First-principles data

Task: estimate the r²SCAN result for Va_F[0] in rhombohedral F₆NiRh (R3̄) (32-atom host supercell).
Answer: average nearest-neighbor outward relaxation at the defect site 0.093 Å and displacement d_max of the most displaced host atom 0.178 Å

Q: What does r²SCAN give for Va_Sn[0] in orthorhombic CdPbSe₄Sn₂ (Pmmm) (32-atom host supercell)?
A: The average nearest-neighbor outward relaxation at the defect site is 0.075 Å and the displacement d_max of the most displaced host atom is 0.115 Å.

Q: What does r²SCAN give for Va_Ca[0] in orthorhombic calcium hexafluorozirconate (CaZrF₆) (Cmme) (32-atom host supercell)?
A: The average nearest-neighbor outward relaxation at the defect site is -0.047 Å and the displacement d_max of the most displaced host atom is 0.366 Å.

Q: What does r²SCAN give for Va_Ta[0] (site 3 of 3) in orthorhombic HfMo₆Ta₅ (Immm) (24-atom host supercell)?
A: The average nearest-neighbor outward relaxation at the defect site is -0.052 Å and the displacement d_max of the most displaced host atom is 0.074 Å.

Task: estimate the r²SCAN result for Va_Cu[0] (13-fold site) in tetragonal Au₄Cu₃ (I4/mmm) (35-atom host supercell).
Answer: average nearest-neighbor outward relaxation at the defect site -0.065 Å and displacement d_max of the most displaced host atom 0.215 Å

Q: What does r²SCAN give for a neutral Al vacancy (site 3 of 3) in FeIr4Al3 (P4/mmm) (32-atom cell)?
A: The average nearest-neighbor outward relaxation at the defect site is 0.018 Å and the displacement d_max of the most displaced host atom is 0.065 Å.

Q: What does GGA-PBEsol give for Pb_Zn[0] in orthorhombic PbRb₄SnZn₂ (Amm2) (32-atom host supercell)?
A: The average nearest-neighbor outward relaxation at the defect site is 0.330 Å and the displacement d_max of the most displaced host atom is 0.391 Å.

Task: estimate the r²SCAN result for Va_Fe[0] (site 4 of 6) in orthorhombic Fe₁₄MnZn (Cmmm) (32-atom host supercell).
Answer: average nearest-neighbor outward relaxation at the defect site -0.119 Å and displacement d_max of the most displaced host atom 0.129 Å

Task: estimate the r²SCAN result for Va_Mg[0] (site 2 of 2) in orthorhombic ordered Mg₀.₇₅Hg₀.₂₅S (Cmmm) (32-atom host supercell).
Answer: average nearest-neighbor outward relaxation at the defect site 0.149 Å and displacement d_max of the most displaced host atom 0.264 Å

Q: What does r²SCAN give for Va_Hf[0] in hexagonal HfPo (P6₃/mmc) (36-atom host supercell)?
A: The average nearest-neighbor outward relaxation at the defect site is -0.256 Å and the displacement d_max of the most displaced host atom is 0.429 Å.

Task: estimate the r²SCAN result for Va_B[0] in rhombohedral B₂CrO₆Zn (R3̄) (40-atom host supercell).
Answer: average nearest-neighbor outward relaxation at the defect site 0.223 Å and displacement d_max of the most displaced host atom 0.237 Å

Q: What does r²SCAN give for a neutral Al-on-Fe antisite (13-fold site) in Fe6Al2B (P-62m) (27-atom cell)?
A: The average nearest-neighbor outward relaxation at the defect site is 0.017 Å and the displacement d_max of the most displaced host atom is 0.094 Å.

Task: estimate the GGA-PBEsol result for a neutral Ge vacancy in Mg2SnGeN4 (Pc) (32-atom cell).
Answer: average nearest-neighbor outward relaxation at the defect site 0.236 Å and displacement d_max of the most displaced host atom 0.273 Å

Q: What does r²SCAN give for Ge_Si[0] in tetragonal Fe₂GeLa₂Si (P4mm) (24-atom host supercell)?
A: The average nearest-neighbor outward relaxation at the defect site is 0.021 Å and the displacement d_max of the most displaced host atom is 0.033 Å.

Task: estimate the r²SCAN result for a neutral Ta vacancy (6-fold site) in Ta2WCN2 (P1) (36-atom cell).
Answer: average nearest-neighbor outward relaxation at the defect site 0.059 Å and displacement d_max of the most displaced host atom 0.132 Å

Task: estimate the r²SCAN result for Va_Sc[0] in monoclinic scandium digermanide (ScGe₂) (C2/c) (48-atom host supercell).
Answer: average nearest-neighbor outward relaxation at the defect site -0.091 Å and displacement d_max of the most displaced host atom 0.148 Å

Q: What does r²SCAN give for Va_Si[0] (site 2 of 5) in tetragonal ordered Ge₀.₂Si₀.₈ (I4̄m2) (50-atom host supercell)?
A: The average nearest-neighbor outward relaxation at the defect site is -0.104 Å and the displacement d_max of the most displaced host atom is 0.112 Å.

Q: What does r2SCAN+rVV10 give for Va_Se[0] (site 2 of 4) in triclinic CrPSe₄ (P1̄) (36-atom host supercell)?
A: The average nearest-neighbor outward relaxation at the defect site is 0.198 Å and the displacement d_max of the most displaced host atom is 1.154 Å.

Q: What does r²SCAN give for Va_Na[0] in rhombohedral sodium azide (32-atom host supercell)?
A: The average nearest-neighbor outward relaxation at the defect site is 0.189 Å and the displacement d_max of the most displaced host atom is 0.198 Å.

Q: What does r²SCAN give for Ge_Si[0] (site 1 of 4) in trigonal Ge₃Si₄Sn₅ (P3m1) (36-atom host supercell)?
A: The average nearest-neighbor outward relaxation at the defect site is 0.036 Å and the displacement d_max of the most displaced host atom is 0.038 Å.

Task: estimate the HSE result for Va_Y[0] in rhombohedral Cl₆NaTl₂Y (R3̄) (40-atom host supercell).
Answer: average nearest-neighbor outward relaxation at the defect site 0.181 Å and displacement d_max of the most displaced host atom 1.525 Å

Q: What does r²SCAN give for Va_Hf[0] (6-fold site) in hexagonal C₂Hf₃Si (P6₃/mmc) (36-atom host supercell)?
A: The average nearest-neighbor outward relaxation at the defect site is 0.138 Å and the displacement d_max of the most displaced host atom is 0.139 Å.

Q: What does r²SCAN give for Va_Zn[0] in hexagonal BaGaZn (P6₃/mmc) (24-atom host supercell)?
A: The average nearest-neighbor outward relaxation at the defect site is 0.325 Å and the displacement d_max of the most displaced host atom is 0.325 Å.

Q: What does r²SCAN give for a neutral Ni-on-Mg antisite (site 1 of 3) in Mg5Ni3O8 (R-3m) (32-atom cell)?
A: The average nearest-neighbor outward relaxation at the defect site is 0.009 Å and the displacement d_max of the most displaced host atom is 0.014 Å.

Q: What does r²SCAN give for Va_S[0] (site 2 of 2) in monoclinic AgNiS₄ (P2/c) (24-atom host supercell)?
A: The average nearest-neighbor outward relaxation at the defect site is -0.140 Å and the displacement d_max of the most displaced host atom is 1.568 Å.

Q: What does r²SCAN give for Va_Ir[0] (site 2 of 3) in orthorhombic CuIr₃La₄ (Pmm2) (32-atom host supercell)?
A: The average nearest-neighbor outward relaxation at the defect site is 0.058 Å and the displacement d_max of the most displaced host atom is 0.129 Å.

Task: estimate the GGA-PBEsol result for Va_Co[0] (next to 1 Pd and 6 Te) in rhombohedral Co₂NiPdTe₆ (R3) (30-atom host supercell).
Answer: average nearest-neighbor outward relaxation at the defect site -0.031 Å and displacement d_max of the most displaced host atom 0.119 Å

Task: estimate the r²SCAN result for Va_O[0] (site 1 of 2) in monoclinic CrHO₂ (Cc) (32-atom host supercell).
Answer: average nearest-neighbor outward relaxation at the defect site -1.175 Å and displacement d_max of the most displaced host atom 1.179 Å

Q: What does r²SCAN give for a neutral Pd vacancy (4-fold site) in Y2Pd3CuGa4 (P-4m2) (30-atom cell)?
A: The average nearest-neighbor outward relaxation at the defect site is -0.403 Å and the displacement d_max of the most displaced host atom is 0.438 Å.

Task: estimate the r²SCAN result for Va_Sn[0] in trigonal BaSn₂SrZn₂ (P3̄m1) (24-atom host supercell).
Answer: average nearest-neighbor outward relaxation at the defect site 0.022 Å and displacement d_max of the most displaced host atom 0.063 Å

Task: estimate the r²SCAN result for Cd_As[0] in tetragonal cadmium silicon arsenide (CdSiAs₂) (P4̄m2) (32-atom host supercell).
Answer: average nearest-neighbor outward relaxation at the defect site 0.007 Å and displacement d_max of the most displaced host atom 0.491 Å

Q: What does r²SCAN give for Va_Si[0] (site 4 of 5) in trigonal C₆MoSi₅ (P3m1) (48-atom host supercell)?
A: The average nearest-neighbor outward relaxation at the defect site is 0.221 Å and the displacement d_max of the most displaced host atom is 0.257 Å.